According to r2SCAN molecular dynamics, one impact of a neutral 25 eV Ar atom on clean W(110) dosed with 14.2 F atoms per nm² (incident along the normal, aimed at a point 0.1 Å from the highest atom, which is F, on a line that passes 0.08 Å from F 1.6 Å above the top and 1.37 Å from W at the top, slab at 0 K, depths below the host's highest atom, negative above it) (remark: one trajectory, not a mean) has an instantaneous projectile kinetic energy (t = 1.2 fs) of 25.01 eV, an instantaneous projectile kinetic energy (t = 7.1 fs) of 24.86 eV, an instantaneous projectile kinetic energy (t = 13 fs) of 22.92 eV, an instantaneous projectile kinetic energy (t = 20.5 fs) of 10.17 eV, an instantaneous projectile kinetic energy (t = 21.8 fs) of 7.47 eV and an instantaneous projectile kinetic energy (t = 48.7 fs) of 0.57 eV.
According to r2SCAN molecular dynamics, one impact of a neutral 25 eV Ar atom on bare alpha-Al2O3(0001) (incident along the normal, aimed at a point 0.1 Å from the highest Al atom, on a line that passes 0.10 Å from Al at the top and 1.61 Å from O 0.1 Å below the top, slab at 0 K, depths below the host's highest atom, negative above it) (remark: one trajectory, not a mean) has an instantaneous projectile kinetic energy (t = 87.6 fs) of 1.74 eV, an instantaneous projectile kinetic energy (t = 108.6 fs) of 1.86 eV, an instantaneous projectile kinetic energy (t = 129.6 fs) of 1.86 eV, an instantaneous projectile kinetic energy (t = 150.6 fs) of 1.83 eV and an instantaneous projectile kinetic energy (t = 171.6 fs) of 1.79 eV.
According to r2SCAN molecular dynamics, one impact of a neutral 35 eV Ar atom on rearranged form of bare β-Si3N4(0001) (incident along the normal, aimed at a point 0.1 Å from the highest atom, which is N, on a line that passes 0.10 Å from N at the top and 1.47 Å from Si 0.6 Å below the top, slab at 0 K, depths below the host's highest atom, negative above it) (remark: one trajectory, not a mean) has an instantaneous projectile kinetic energy (t = 1 fs) of 35.00 eV, an instantaneous projectile kinetic energy (t = 6 fs) of 34.77 eV, an instantaneous projectile kinetic energy (t = 11 fs) of 32.87 eV, an instantaneous projectile kinetic energy (t = 16.1 fs) of 24.81 eV, an instantaneous projectile kinetic energy (t = 17.2 fs) of 22.46 eV and an instantaneous projectile kinetic energy (t = 23.2 fs) of 13.38 eV.
At the r2SCAN molecular dynamics level, one impact of a neutral 25 eV Xe atom on initially adsorbate-free p(2×2) asymmetric-dimer Si(100) slab with Cl added at an areal density of 10.2 nm⁻² (incident along the normal, aimed at a point 0.1 Å from the highest Si atom, on a line that passes 1.85 Å from Cl 1.0 Å above the top and 0.10 Å from Si at the top, slab at 0 K, depths below the host's highest atom, negative above it) (remark: one trajectory, not a mean) shows an instantaneous projectile kinetic energy (t = 1.3 fs) of 25.02 eV, an instantaneous projectile kinetic energy (t = 11.6 fs) of 24.93 eV, an instantaneous projectile kinetic energy (t = 22.3 fs) of 24.21 eV, an instantaneous projectile kinetic energy (t = 33.5 fs) of 21.13 eV, an instantaneous projectile kinetic energy (t = 46 fs) of 13.50 eV and an instantaneous projectile kinetic energy (t = 51.9 fs) of 9.01 eV.